Computed values

Within MACE-MPA-0+D3(BJ) (machine-learned potential), a neutral native Cl interstitial in Cs₂RbAlCl₆ [#225] (30 atoms per supercell, pure elements as reference) is found to have a defect formation energy of 0.26 eV.
Within PBEsol+D3(BJ), Cu replacing Mg in ordered Mg₀.₂₅Hg₀.₇₅S [#215] (1 out of 4) (remark: doubtful: it includes the strain energy of another functional's geometry) is found to have a substitution energy of 2.82 eV.
A sheet of NbS2Br2 was studied in MS0, where its ionization energy equals 5.88 eV.
Ge₉C [#8] was studied in DFT-PBEsol, where its transverse speed of sound in a polycrystal equals 3.151 km/s and its elastic Debye temperature equals 380.7 K.
Within N12, Te substituting for Sb in GaAlSb2 [C222] (16.7% Te) is found to have a density of states within about 0.4 eV of the Fermi level of 0.385 states/eV per atom.
Mo replacing Ti in Cu3Au-type TiIr₃ (1 out of 8) was studied in TM (remark: doubtful: it includes the strain energy of another functional's geometry), where its substitution energy equals 1.17 eV.
A (110) slab of Ba₂PoMnO₆ [#225] (11.6 Å thick film) was studied in vdW-DF-C09 (remark: not the ground state), where its electron affinity equals 3.50 eV.
Li₃BaNb₄O₁₂ [#204] was studied in hybrid DFT (HSE06), where its density of states within about 0.4 eV of the Fermi level equals 0.127 states/eV per atom.
Within SevenNet-l3i5 (machine-learned potential), a neutral P vacancy (site 4 of 4) in Cu4GaP10 [R3m] (30-atom cell, from the pure elements) is found to have a defect formation energy of 1.15 eV.
Within MS-PBEl, PdCu₁₉ [#123] is found to have a density of states within about 0.4 eV of the Fermi level of 0.308 states/eV per atom.
Ru₅Ir₃AgCu [#156] was studied in PET-OMat-S (machine-learned potential), where its bulk modulus equals 243 GPa.
The (11-20) surface of InSnSb [R3m] (8.5 Å film) was studied in DFT (LDA), where its density of states within about 0.2 eV of the Fermi level equals 0.309 states/eV per atom.
Within DFT (r2SCAN), Mg replacing vanadium in pyrochlore Y₂V₂O₇ (1 out of 8) is found to have a substitution energy of 0.53 eV.
Within DFT (r2SCAN), B₄P₂AsSb [#115] is found to have a lattice constant a of 3.369 Å and a lattice constant c of 9.605 Å.
Within DFT (LDA), Ni5Pd3Cu4Sn4 [Pmmm] (remark: doubtful: it includes the strain energy of another functional's geometry) is found to have an energy of formation of -0.14 eV/atom.
Within PET-OMat-S (machine-learned potential), Ga replacing Au (4-fold site) in Ba₂PdAu₃Zn₄ [#115] (1 out of 12) is found to have a substitution energy of 0.60 eV.
A neutral Pt antisite on the Al site in PtAlO₄ [#109] (supercell of 24 atoms) was studied in DFT (r2SCAN) (remark: doubtful: the average over energy may be far from the value at the Fermi level itself, and can even change the other way), where its density of states within about 0.4 eV of the Fermi level equals 0.408 states/eV per atom.
A neutral native S interstitial in Ti₃InS₆ [#164] (supercell of 30 atoms) was studied in DFT (r2SCAN) (remark: doubtful: the cells may differ in a second way, such as a distortion that only some of them made, so their differences needn't come from the stated change), where its density of states within about 0.4 eV of the Fermi level equals 0.349 states/eV per atom.
A neutral Pt vacancy (4-fold site) in CaPt2AlSi [P4/nmm] (30-atom cell) was studied in DFT (r2SCAN), where its density of states within about 0.4 eV of the Fermi level equals 0.476 states/eV per atom.
wakefieldite (yttrium orthovanadate) was studied in PBE0-1/3, where its theoretical widest gap near the Fermi level equals 5.990 eV and its theoretical gap between filled and empty levels equals 5.990 eV. As measured, it has a band gap of 3.7 eV (host lattice of activated phosphor).
Within DFT (r2SCAN), a slab cut parallel to the (100) plane of Mg₃Pt₇ (t_film ≈ 14 Å, surface ∥ parent {110}_cubic, outermost Mg → In) is found to have a density of states within about 0.2 eV of the Fermi level of 0.531 states/eV per atom.
A neutral O vacancy (site 8 of 8) in NbV₃O₈ [#6] (24 atoms per supercell, pure elements as reference) was studied in hybrid DFT (HSE06) (remark: doubtful: it includes the strain energy of another functional's geometry), where its defect formation energy equals 4.23 eV.
An ultrathin sheet of InGa₅Te₃Se₃ [#8] (1-layer) was studied in HSE06+D3, where its theoretical band gap equals 2.39 eV.
Within DFT (r2SCAN), Ni replacing Cu in LaCu₄Ga [#216] (1 out of 16) is found to have a lattice constant a of 7.218 Å, a mean distance from the doped site to its 6 nearest neighbours of 2.543 Å and a change in volume per atom of -0.636 %.
HfCuAl₅ [#123] was studied in DFT (r2SCAN), where its lattice constant a equals 4.122 Å and its lattice constant c equals 6.760 Å.
A (010) slab of Cu₂HgGeS₃Te [#8] (11.9 Å thick film) was studied in DFT-PBEsol, where its ionization energy equals 5.39 eV.
Y₂Pt₂In [#127] was studied in SCAN+rVV10 (remark: doubtful: it includes the strain energy of another functional's geometry), where its energy of formation equals -1.30 eV/atom.
Within DFT-PBEsol, Cu₂ZnGa₂S₅ [#8] is found to have an energy of formation of -0.64 eV/atom.
Within DFT-PBEsol, a (10-10) slab of strontium zinc oxide (SrZnO₂) [#152] (16.3 Å thick film) is found to have a surface energy of 0.97 J/m2.
Within HSE12, Mo replacing Ti (site 2 of 3) in ordered Hf₀.₂₅Ti₀.₇₅N [#12] (1 out of 18) is found to have a density of states within about 0.4 eV of the Fermi level of 0.288 states/eV per atom.
A neutral Ag antisite on the Te site (4-fold site) in ScAgTe₂ [#160] (28 atoms per supercell, pure elements as reference) was studied in r2SCAN+D3(BJ), where its defect formation energy equals 3.54 eV.
Within DFT (r2SCAN), a neutral O vacancy (site 3 of 3) in double perovskite LiLa₂MoO₆ (supercell of 40 atoms) (remark: doubtful: two programs disagree under PBEsol) is found to have a largest spin moment on one atom of 1.200 μB.